DFT results

When CuKCl2 [I-42m] is calculated with r²SCAN, the theoretical density is 2.75 g/cm³ and the energy relative to competing phases is 15 meV/atom. We ran r2SCAN+U on SrNiCo2O6 [C2/m] and found that its theoretical density is 5.05 g/cm³.